Computed values

BaO9Sr2Ti3 (P-3m1, trigonal) | HSE03 | computed widest gap near the Fermi level 2.950 eV | computed gap between filled and empty levels 2.950 eV
GaGe2Na5 (P2_1/m, monoclinic) | r2SCAN meta-GGA | lattice constant a 5.586 Å | lattice constant b 9.228 Å | lattice constant c 8.240 Å
CClLa2N3 (Cmmm, orthorhombic), C_i×, pure-element reservoirs, 28-atom supercell | DFT (PBEsol) | formation energy 2.1 eV
CuAl2-type NiTa2, Fe_Ni, substituted fraction x = 1/8 | r2SCAN meta-GGA | density of states within about 0.4 eV of the Fermi level 0.862 states/eV per atom
CrMnPd6 (P4/mmm, tetragonal) | DFT (PBEsol) | density of states within about 0.4 eV of the Fermi level 1.163 states/eV per atom | spin polarisation near the Fermi level 37.84 % | largest spin moment on one atom 3.889 μB
CO5Ti4 (P-1, triclinic), Va_O× (site 1 of 3), 30-atom supercell | DFT (PBEsol) | density of states within about 0.4 eV of the Fermi level 0.380 states/eV per atom
Ga3Rh2Ru (P4/mmm, tetragonal) | rev-vdW-DF2 | density of states within about 0.4 eV of the Fermi level 0.356 states/eV per atom
Ag7Au2 (P-62m, hexagonal) | r²SCAN+SOC | density of states within about 0.4 eV of the Fermi level 0.262 states/eV per atom
Ba2Bi2Ge (C2/m, monoclinic), (010) slab, film thickness 9.2 Å | sX-LDA (remark: doubtful: the gap is so narrow that the bands may be crossed or inverted) | computed band gap 0.1 eV
CGe3Si3Sn (R3m, rhombohedral) | r2SCAN meta-GGA | lattice constant a 3.831 Å | lattice constant c 37.63 Å | density 4.508 g/cm³ | mean distance to the nearest neighbour 2.241 Å | shortest distance between two atoms 1.893 Å
ordered In0.2Ga0.8P0.2As0.8 (Imm2, orthorhombic), (010) slab, film thickness 6.0 Å | DFT (PBEsol) | ionization energy 4.9 eV
ordered Sn0.25Ge0.25Si0.5C (I-4, tetragonal) | DFT (PBEsol) | elastic constant C44 188.5 GPa | energy of mixing from SnGe5Si2 and SnC5Si2 in the I-4 structure -210.9 meV/atom | Poisson's ratio (Hill average) 0.196 | Vickers hardness (empirical estimate) 21.89 GPa | longitudinal speed of sound in a polycrystal 8.652 km/s | transverse speed of sound in a polycrystal 5.321 km/s
NbO4Ru (P-42_1m, tetragonal), N_O (next to 1 Nb and 2 Ru), substituted fraction x = 1/16 | r2SCAN meta-GGA | substitution energy 2.5 eV
Al2Ni3Zn (P4/mmm, tetragonal), (110) slab, film thickness 4.1 Å | r²SCAN+rVV10 | work function 4.7 eV
TiNiCu2, (001) film, about 10 Å thick ({001} on the underlying tetragonal axes), with Co for the outermost Cu | HSE06 hybrid DFT | computed band gap 0.0 eV
tetragonal O4V2Zn, Cd_Zn, substituted fraction x = 1/4 | DFT (PBEsol) (remark: not the ground state) | density of states within about 0.4 eV of the Fermi level 0.613 states/eV per atom | spin polarisation near the Fermi level 75.53 % | net spin moment of the cell 15.61 μB | largest spin moment on one atom 1.574 μB
Mn2RuC6N6 (P-31m), neutral Mn vacancy, 30-atom cell | r2SCAN meta-GGA | net spin moment of the cell 3 μB | largest spin moment on one atom 4.398 μB
cuprous telluride (Cu2Te) (Cmcm, orthorhombic), two-dimensional structure, 2 ML | r²SCAN+rVV10 (remark: doubtful: the k-mesh, or the interpolation on it, may be too coarse) | density of states within about 0.2 eV of the Fermi level 0.571 states/eV per atom
CNTa2 (Cmc2_1, orthorhombic) | r2SCAN meta-GGA | lattice constant a 5.735 Å | lattice constant b 5.976 Å | lattice constant c 5.181 Å
FrLiPo (P4/nmm, tetragonal) | optB86b-vdW (remark: doubtful: it includes the strain energy of another functional's geometry) | formation energy -0.9 eV per atom
gallium(II) iodide (GaI2) (Cm, monoclinic), Br_I (site 3 of 3), substituted fraction x = 1/16 | rVV10 | substitution energy -0.3 eV
HfMgSc2 (P4/mmm, tetragonal) | HSE06 hybrid DFT | computed band gap 0.0 eV
AlCoMnPt (F-43m, cubic) | N12 | density of states within about 0.4 eV of the Fermi level 0.364 states/eV per atom | spin polarisation near the Fermi level 16.10 % | largest spin moment on one atom 3.353 μB
scandium monoselenide (ScSe) (P6_3/mmc, hexagonal), Va_Se× (site 1 of 2), 32-atom supercell | r2SCAN meta-GGA | density of states within about 0.4 eV of the Fermi level 0.556 states/eV per atom